Calculated properties

| compound | space group | functional | result |
|---|---|---|---|
| AgCu3La4 | Pmm2, #25 | r2SCAN meta-GGA | average net Bader charge per La atom 1.15 e; average net Bader charge per Cu atom -1.11 e; average net Bader charge per Ag atom -1.25 e |
| W17O47 | P2/m, #10 | r2SCAN+U | average net Bader charge per W atom 3.11 e; average net Bader charge per O atom -1.12 e |
| Ga4Zn2Ag2Mg3 | P-3m1, #164 | r2SCAN meta-GGA | average net Bader charge per Mg atom 1.57 e; average net Bader charge per Ag atom -0.93 e; average net Bader charge per Zn atom -0.65 e; average net Bader charge per Ga atom -0.38 e |
| FeAg2GeS4 | I-42m, #121 | r2SCAN meta-GGA | average net Bader charge per Ag atom 0.45 e; average net Bader charge per Fe atom 1.08 e; average net Bader charge per Ge atom 1.38 e; average net Bader charge per S atom -0.84 e |
| NbTiS4 | P2/m, #10 | r2SCAN+rVV10 | average net Bader charge per Ti atom 1.80 e; average net Bader charge per Nb atom 1.91 e; average net Bader charge per S atom -0.93 e |
| Pa2H2SeS | P-3m1, #164 | r2SCAN meta-GGA | average net Bader charge per Pa atom 1.92 e; average net Bader charge per H atom -0.60 e; average net Bader charge per Se atom -1.20 e; average net Bader charge per S atom -1.43 e |
| Fe5K3F15 | Pbam, #55 | r2SCAN+U | average net Bader charge per K atom 0.91 e; average net Bader charge per Fe atom 1.83 e; average net Bader charge per F atom -0.79 e |
| thiospinel CoNi2S4 | - | r2SCAN meta-GGA | average net Bader charge per Ni atom 0.77 e; average net Bader charge per Co atom 0.81 e; average net Bader charge per S atom -0.59 e |
| SrIn7Sn4 | P-1 | r2SCAN meta-GGA | average net Bader charge per Sr atom 1.37 e; average net Bader charge per In atom 0.00 e; average net Bader charge per Sn atom -0.34 e |
| AgZr4Se8 | R-3m | r2SCAN+rVV10 | average net Bader charge per Ag atom 0.47 e; average net Bader charge per Zr atom 1.98 e; average net Bader charge per Se atom -1.05 e |
| Zn2Pt9Nb | P4/mmm, #123 | r2SCAN meta-GGA | average net Bader charge per Nb atom 1.75 e; average net Bader charge per Pt atom -0.37 e; average net Bader charge per Zn atom 0.78 e |
| Zn2Co6CN | P4/mmm, #123 | r2SCAN meta-GGA | average net Bader charge per Co atom 0.33 e; average net Bader charge per Zn atom 0.28 e; average net Bader charge per C atom -1.19 e; average net Bader charge per N atom -1.37 e |
| AlGa4Au3Ca2 | P-4m2, #115 | r2SCAN meta-GGA | average net Bader charge per Ca atom 1.44 e; average net Bader charge per Au atom -1.30 e; average net Bader charge per Ga atom -0.04 e; average net Bader charge per Al atom 1.18 e |
| IrCe3I3 | I4_132, #214 | r2SCAN+rVV10 | average net Bader charge per Ce atom 1.46 e; average net Bader charge per Ir atom -2.23 e; average net Bader charge per I atom -0.72 e |
| Zn4Pt3Pd2 | P-3m1, #164 | r2SCAN meta-GGA | average net Bader charge per Pd atom -0.24 e; average net Bader charge per Pt atom -0.65 e; average net Bader charge per Zn atom 0.61 e |
| ordered Ba0.5Sr0.5CdOS | P3m1, #156 | r2SCAN meta-GGA | average net Bader charge per Ba atom 1.51 e; average net Bader charge per Sr atom 1.59 e; average net Bader charge per Cd atom 0.95 e; average net Bader charge per O atom -1.38 e; average net Bader charge per S atom -1.12 e |
| Zr2CoGa2 | C2/m | r2SCAN meta-GGA | average net Bader charge per Zr atom 1.46 e; average net Bader charge per Co atom -1.04 e; average net Bader charge per Ga atom -0.94 e |
| MoTiP2 | P-3m1, #164 | r2SCAN meta-GGA | average net Bader charge per Ti atom 1.42 e; average net Bader charge per Mo atom 0.93 e; average net Bader charge per P atom -1.17 e |
| GaZnIrSr | R3m, #160 | r2SCAN meta-GGA | average net Bader charge per Sr atom 1.38 e; average net Bader charge per Ir atom -1.59 e; average net Bader charge per Zn atom 0.00 e; average net Bader charge per Ga atom 0.21 e |
| Sr2RhCu3Sb4 | P-4m2 | r2SCAN meta-GGA | average net Bader charge per Sr atom 1.42 e; average net Bader charge per Rh atom -0.74 e; average net Bader charge per Cu atom -0.16 e; average net Bader charge per Sb atom -0.41 e |
| Ga6RhLa | P4/mmm, #123 | r2SCAN meta-GGA | average net Bader charge per La atom 1.45 e; average net Bader charge per Rh atom -1.05 e; average net Bader charge per Ga atom -0.07 e |
| Ni2CaSb2 | C2/m, #12 | r2SCAN meta-GGA | average net Bader charge per Ca atom 1.43 e; average net Bader charge per Ni atom -0.32 e; average net Bader charge per Sb atom -0.39 e |
| AlPdRhNi | F-43m, #216 | r2SCAN meta-GGA | average net Bader charge per Ni atom 0.20 e; average net Bader charge per Rh atom -1.16 e; average net Bader charge per Pd atom -0.99 e; average net Bader charge per Al atom 1.95 e |
| AlYBa2Te5 | Cmc2_1, #36 | r2SCAN+rVV10 | average net Bader charge per Ba atom 1.41 e; average net Bader charge per Y atom 1.86 e; average net Bader charge per Al atom 1.94 e; average net Bader charge per Te atom -1.33 e |
| AgZr3N | Cmcm, #63 | r2SCAN meta-GGA | average net Bader charge per Zr atom 1.27 e; average net Bader charge per Ag atom -1.79 e; average net Bader charge per N atom -2.01 e |
| BiAg2Mg3 | P4/mmm, #123 | r2SCAN meta-GGA | average net Bader charge per Mg atom 1.51 e; average net Bader charge per Ag atom -1.75 e; average net Bader charge per Bi atom -1.04 e |
| Sc2S3 | P-3m1 | r2SCAN+rVV10 | average net Bader charge per Sc atom 1.85 e; average net Bader charge per S atom -1.23 e |
| IrBi3O7 | P-1, #2 | r2SCAN meta-GGA | average net Bader charge per Bi atom 1.97 e; average net Bader charge per Ir atom 2.02 e; average net Bader charge per O atom -1.13 e |
| TlAuCl2F2 | C2/c | r2SCAN+rVV10 | average net Bader charge per Tl atom 0.87 e; average net Bader charge per Au atom 1.17 e; average net Bader charge per Cl atom -0.41 e; average net Bader charge per F atom -0.61 e |
| KCdAcBr6 | P-31c | r2SCAN+rVV10 | average net Bader charge per K atom 0.86 e; average net Bader charge per Cd atom 1.10 e; average net Bader charge per Ac atom 2.19 e; average net Bader charge per Br atom -0.69 e |
| AlY2Si3 | Fmmm, #69 | r2SCAN meta-GGA | average net Bader charge per Y atom 1.58 e; average net Bader charge per Al atom 1.14 e; average net Bader charge per Si atom -1.43 e |
| ordered W0.75Mo0.25 | Immm, #71 | r2SCAN meta-GGA | average net Bader charge per W atom -0.04 e; average net Bader charge per Mo atom 0.13 e |